DFT results

ωB97M-V/SMD//B3LYP-D4 run on the fourth transition state in the aqueous cleavage of the Si-Si bond of SiH2F-SiH3 (a cluster model of silicon) by F⁻, 3 further explicit waters, etchant at 1 mol/L, associative path; at this point: 2 H transfers finished: central Si atomic charge (IAO) = 1.47 e, q_IAO(leaving Si) = -0.20 e
rev-vdW-DF2//r²SCAN+rVV10 run on bare W(110), tetraisopropoxohafnium adsorbed on a full inhibitor layer of bis(dimethylamino)dimethylsilane (bound by SiMe2(NMe2)2 → SiC4H12N* + C2H6N*; 1.3 per nm²), 1.48 nm² cell (remark: not checked against measurements) finished: E_ads of the molecule (negative = bound) = -0.82 eV
ωB97X-D3(BJ) run on gaseous La(tBu)Cl2⁻, doublet, anion of: (tert-butyl)dichlorolanthanum finished: lanthanum–carbon distance (centre to ligand) = 2.480 Å, lanthanum–chlorine distance (centre to ligand) = 2.687 Å, θ(C–La–Cl) = 107 °, chlorine–lanthanum–chlorine angle = 117 °
ωB97M-V//PBE0-D3(BJ) run on gaseous Fe(C6H6)(chd), chd: 1,3-cyclohexadiene finished: ground-state spin multiplicity = 1
ωB97M-V//ωB97X-D3(BJ) run on gaseous GaCl(NMe2), name: chloro(dimethylamido)gallium finished: proportion of N 2p character in the vertically ionised molecular orbital = 70 %, proportion of H 1s character in the vertically ionised molecular orbital = 17 %, proportion of Ga 4p character in the vertically ionised molecular orbital = 5 %, RMS radius of the vertically ionized orbital = 1.5 Å
r2SCAN run on a-In–Ga–Zn–O with cation ratio In:Ga:Zn = 1:1:2, Zn atom (bonded to 4 O; 3.16 Å from the defect) at an O vacancy (charge +2; the missing O was bonded to 2 In and 2 Zn; nearest metals Zn at 1.7 Å, In at 2.6 Å, Ga at 3.0 Å, Zn at 3.1 Å and Zn at 3.2 Å) (remark: not checked against measurements; a learned potential made the glass; includes a lasting rearrangement of the glass; without the cell's charged background, about 0.2 eV higher per unit of positive charge; with the core hole its sign may differ) finished: initial-state ΔBE(Zn 1s) vs. the Zn mean in the defect-free film = 0.40 eV, defect-induced initial-state shift in the Zn 1s binding energy of the same atom = 0.35 eV
HSE06 ΔSCF on r²SCAN+rVV10 geometries run on NH2/NH-terminated β-Si3N4(0001) with 6.0 NH2 nm⁻² and 6.0 NH nm⁻², C atom (in CH5InN; bonded to 3 H and In) of the adsorbed product of the step N-InMe2* + NH3 → N-InMe(NH2)* + CH4 (earlier: InMe3 binds at N-H and loses Me as CH4), coverage 0.67 per nm² (remark: not checked against measurements; the product may have lower forms) finished: ΔEB(C 1s) relative to gas-phase TMIn (C bound to 3 H and In) = -1.62 eV
r²SCAN+rVV10 run on 2-atom Ir cluster supported on α-cristobalite SiO2(101) with a single-silanol density of 4.9 nm⁻² (remark: this method missed its lab check; reactions weren't searched for, so a lower one may exist) finished: energy of the surface-bond-breaking configuration relative to the lowest-energy intact configuration = -0.94 eV
RPBE + transition-state theory with r²SCAN vibrations run on IrSi (space group Pnma), stoichiometric crystal (remark: the same calculation in r2SCAN missed its lab check on diffusion in compounds; the perfect crystal would probably distort at 0 K; the crystal distorts easily, so it may depend on the cell; may not be converged with the cell's size; a lower path may exist) finished: local Arrhenius slope −kB ∂ln D/∂(1/T) at 300 °C for net-transport, non-tracer D of whole formula units along b = 3.50 eV, log10[Df.u. (cm² s⁻¹)] for net mass transport, not tracer diffusion, at 100 °C, ∥ b = -51.3, log10[Df.u. (cm² s⁻¹)] for net mass transport, not tracer diffusion, at 300 °C, ∥ b = -34.8, log10[Df.u. (cm² s⁻¹)] for net mass transport, not tracer diffusion, at 400 °C, ∥ b = -30.3
LAK on r²SCAN geometries run on low-density amorphous InGaZnO4 (4.75 g/cm³), Ga atom (bonded to 4 O at 1.82 to 1.91 Å), defect-free, quenched sample 6 (remark: such values missed their lab check; a learned potential made the glass) finished: ⁷¹Ga quadrupolar coupling constant C_Q = 16.8 MHz
r²SCAN-D4//ωB97X-D3(BJ) run on insertion reaction MoO2F2 + SiF2 → MoO2(SiF3)F in the gas phase (remark: the same calculation in ωB97M-V missed its lab check on transition metals' reaction enthalpies; a species has a lower, rearranged form) finished: H(products) − H(reactants) at 298 K = -160.5 kJ/mol
PBEsol run on 5-atom Sn cluster on H-passivated Si(111) with one H per surface Si atom, lowest form found, unreacted with the surface (remark: the same calculation in r2SCAN+rVV10 missed its lab check; rests on an intact structure that is metastable against reacting with the surface; the program warned about an electronic state) finished: binding energy per atom relative to free atoms (positive = bound) = 2.77 eV
LAK on r²SCAN geometries run on InP (F-43m) at a substitutional S doping level of 6.1×10²⁰ cm⁻³ (P-site dopant fraction x = 3.12%), periodic array of neutral dopants, at the undoped r2SCAN+rVV10 lattice, no spin-orbit coupling (remark: the same calculation in HSE06 missed its lab check) finished: computed shift in band-gap energy when the undoped host is given as many electrons, balanced by a uniform positive background charge = -0.005 eV
PBEsol run on Cu_6 cluster on the clean W-terminated WC(0001) surface, lowest form found, unreacted with the surface (remark: the same calculation in r2SCAN+rVV10 missed its lab check; a larger cell may hold a lower, longer shape) finished: Eb = [n E_adatom/slab − E_cluster/slab − (n − 1) E_slab]/n = 0.27 eV, energy required to detach a single atom from the cluster onto the bare surface as an isolated adatom = 0.33 eV, energy per atom relative to the bulk metal = 0.06 eV, binding energy per atom relative to free atoms (positive = bound) = 4.02 eV, energy to split into supported clusters of 4 and 2 atoms = 0.66 eV, energy to split into supported clusters of 3 and 3 atoms = 0.56 eV
dielectric-dependent range-separated hybrid r²SCAN run on Cu_W in free-standing monolayer 2H-WSe2 finished: stable charge state at midgap Fermi level = 0.00 e, highest stable charge state = 1 e, lowest thermodynamically stable charge state = -2 e
r²SCAN on r²SCAN+rVV10 geometries run on bare Ru(0001), F atom (bonded to Ta; F-Ta 1.88 Å) of intact adsorbed TaF5, coverage 0.99 per nm² (remark: a charge-transfer final state, so the main line may lie higher) finished: final-state Bader charge of F, including the core-hole charge = 0.03 e, ΔN_Bader of the adsorbate (core-hole state minus ground state, overestimates charge transfer) = 0.75
r²SCAN+rVV10 run on hydroxylated monoclinic HfO2(-111) surface (2.3 terminal OH/nm², 2.3 bridging OH/nm²), N atom (in C12H30HfN3; bonded to 2 C and Hf, and to Hf of the surface; one of 2 alike) of the adsorbed product of the step O-H* + Hf(NEt2)4 → O-Hf(NEt2)3* + HNEt2, coverage 0.76 per nm² (remark: the product may have lower forms) finished: smallest bonded N–C distance = 1.48 Å, maximum N–C bond length = 1.49 Å, d(N–Hf) = 2.21 Å, length of the N-Hf bond to the substrate = 2.41 Å, height z (z = 0 at the top heavy atom of the adsorbate-free surface) = 0.7 Å
r²SCAN+rVV10 on r²SCAN geometries run on interstitially incorporated Cu in amorphous Zr2Al2O7, mean over cells' lowest sites (remark: not checked against measurements; a learned potential made the glass; charge or spin leaves the guest in some cells) finished: (+/-) defect level above the top of the valence band = 3.32 eV
PBEsol run on RuAl (space group Pm-3m), in biaxial tension in (110), equal strains in the plane, free along its normal finished: true stress averaged over the two in-plane directions at ε_biax = 0.8% = 3.24 GPa, true stress averaged over the two in-plane directions at ε_biax = 2% = 7.62 GPa, true stress averaged over the two in-plane directions at ε_biax = 4% = 13.8 GPa, true stress averaged over the two in-plane directions at ε_biax = 6% = 18.5 GPa
scalar-relativistic r²SCAN run on single gas-phase pair of neutral Ti and Bi atoms, lowest electronic state found, relative to the separate atoms (remark: not checked against measurements) finished: two-body interaction energy at 0.7 Å separation = 783.9 eV, two-body interaction energy at 0.8 Å separation = 476.2 eV, two-body interaction energy at 0.9 Å separation = 303.4 eV, two-body interaction energy at 1 Å separation = 200.2 eV
transition-state theory on optB88-vdW//r²SCAN+rVV10 run on hydroxylated monoclinic ZrO2 (-111) surface with a bridging OH density of 4.5 nm⁻², reaction O-[C5H13O2Si]* + Ru(EtCp)2 → O-Ru(EtCp)* + [C5H13O2Si]EtCp* (Ru(EtCp)2 = bis(ethylcyclopentadienyl)ruthenium) at a full inhibitor layer of trimethoxy(propyl)silane (bound by Si(nPr)(OMe)3 + H* → SiC5H13O2* + CH4O; 2.3 per nm²), less one molecule per cell,, 1.33 nm² cell, gas at 10 Pa (remark: not checked against measurements; the product can fall back, so it assumes a further step that takes 1 s; with estimated vibrations) finished: log10 of the net rate per site in s⁻¹ at 150 °C, ignoring competing reactions = -42.9, log10 of the net rate per site in s⁻¹ at 250 °C, ignoring competing reactions = -36.1, log10 of the net rate per site in s⁻¹ at 350 °C, ignoring competing reactions = -32.7
rev-vdW-DF2 run on MeOH adsorbed on bare Ta(110), coverage 0.81 per nm², reacted: split into CH3O (on Ta) and H (on Ta), 1 O-H bond opened (remark: the same calculation in r2SCAN+rVV10 missed its lab check; other products may be lower) finished: reactive adsorption energy relative to the gas-phase molecule (negative = exothermic) = -3.28 eV
r²SCAN+rVV10 run on vacancy-compensated La-doped Pca2₁ Hf0.5Zr0.5O2, La on 6.25% of cation sites and vacancies on 1.56% of O sites, clamped to the polar phase's (111) plane at +1% biaxial strain, in its own lowest orientation, one quasi-random Hf15Zr15La2O63 cell finished: cell volume divided by the number of cation sites = 34.56 Å^3, mean of the two in-plane normal stresses (positive in tension) = 3.5 GPa
r²SCAN+rVV10 run on one Ir atom on free-standing intact monolayer h-BN under 2% biaxial tension (remark: this method missed its lab check) finished: binding energy at the most stable site, relative to the free atom (positive = bound) = 1.19 eV, relative energy of the permeation transition state (reference: isolated atom) = 3.20 eV, formation energy at the most stable site, referenced to bulk Ir = 6.40 eV, saddle-point energy for Ir permeation through the sheet, relative to bulk Ir = 10.78 eV